Task: estimate the PBEsol on HSE06 geometries result for an N dangling bond (backed by two Si and one Ga) (charge 0; spin moment 1 μB; 1.3 Å into the amorphous Si3N4 from the interface at the Ga face (0001) of GaN; nearest its centre are N at 0.0 Å, Si at 1.7 Å and Si at 1.8 Å) in a stack of Si3N4/GaN (polar faces) (remark: atoms' shifts narrowly missed their lab check; one small model of the interface; the carrier is trapped on other atoms nearby).
Answer: defect-induced N 1s core-level binding-energy shift without final-state effects, for an individual atom 2.9 Å from the defect centre -0.22 eV, defect-induced ΔEB(N 1s) (initial state, one atom 3.0 Å from the defect center, lower of 2 distinct values there) -0.22 eV, initial-state N 1s BE shift due to the defect for the atom with the higher of 2 distinct values 3.0 Å from its center -0.14 eV, defect-induced ΔEB(N 1s) (initial state, one atom 3.1 Å from the defect center, lower of 2 distinct values there) -0.40 eV, initial-state N 1s BE shift due to the defect for the atom with the higher of 2 distinct values 3.1 Å from its center -0.20 eV and defect-induced Ga 2p core-level binding-energy shift without final-state effects, for an individual atom 3.1 Å from the defect centre 0.12 eV